DFT results

cation-deficient wurtzite Zn0.67Mg0.33O with 2.08% of cation sites vacant to compensate Ga on 4.17% of cation sites (zero stress, single Zn29Mg16Ga2O48 SQS, homogeneous polarization switching via the nonpolar h-BN-like phase) was studied in PBEsol (remark: not checked against measurements), where its switching barrier equals 45.7 meV per formula unit and its energy of the reversed state relative to the start, with the dopants left in place equals -1.6 meV per formula unit. Within LDA, polar orthorhombic (Pca21) HfO2 with Be on 3.12% of the cation sites and compensating vacancies on 1.56% of the O sites ((001) film at +2% biaxial strain, one quasi-random Hf31BeO63 cell, uniform polarization reversal with oxygen crossing the cation planes, through Pbcm) (remark: not checked against measurements) is found to have a switching barrier of 155.0 meV per formula unit, an energy of the reversed state relative to the start, with the dopants left in place of 15.8 meV per formula unit and a spontaneous polarization (half the charge switched along c) of 70.7 μC/cm².